DFT results

Formula & Space group & Method & Remark & Enthalpy of formation [eV per atom] \\
\hline
NiWTi2 & Fm-3m, #225 & GGA-PBEsol & - & -0.19 \\
antiperovskite SnSc3C & - & MS0 & - & -0.84 \\
MgZn3S4 & C2/m & HSE06 hybrid DFT & - & -0.88 \\
TiCo2In & Fm-3m & r2SCAN meta-GGA & doubtful & -0.25 \\